Computed values

[r2SCAN+rVV10] SnLa4AsS2 [P2/m]: sulfur 3p band centre (filled states only, Fermi level at zero) = -4.27 eV
[r2SCAN+rVV10] PuSe2Cl4 [P-1]: chlorine 3p band centre (filled states only, Fermi level at zero) = -3.16 eV
[r2SCAN+rVV10] UCaLi2Te4 [P2/m]: tellurium 5p band centre (filled states only, Fermi level at zero) = -2.37 eV
[r2SCAN] LaCuP2 [P4/nmm]: phosphorus 3p band centre (filled states only, Fermi level at zero) = -3.04 eV
[r2SCAN] MnLa3C3 [Cmcm]: carbon 2p band centre (filled states only, Fermi level at zero) = -2.54 eV
[r2SCAN] Y8SiSe4S3 [R-3m]: sulfur 3p band centre (filled states only, Fermi level at zero) = -5.57 eV
[r2SCAN+rVV10] Sr2GeSbAs [P21/m]: antimony 5p band centre (filled states only, Fermi level at zero) = -2.39 eV, number of electrons in occupied 4s states per As atom = 1.7, arsenic 4s band centre (filled states only, Fermi level at zero) = -10.45 eV, number of electrons in occupied 4p states per As atom = 4.5, arsenic 4p band centre (filled states only, Fermi level at zero) = -2.23 eV
[r2SCAN+rVV10] Ce3Cs2S6 [C2/m]: sulfur 3p band centre (filled states only, Fermi level at zero) = -2.48 eV